DFT results

Compound	Space group	Theory	Result
AgAuAl2O4	P-6m2, hexagonal	DFT-PBEsol	atomic volume 11.0 Å³ per atom
SrCd3Ga	I4mm, tetragonal	DFT-PBEsol	minimum optical phonon frequency ω_min at the Γ point (imaginary modes negative) 52.15 1/cm
MnRuAs4	P2/m, monoclinic	DFT-PBEsol	bulk modulus B0 154 GPa
Sc2N	P63mc	DFT (r2SCAN)	minimum optical phonon frequency ω_min at the Γ point (imaginary modes negative) 57.63 1/cm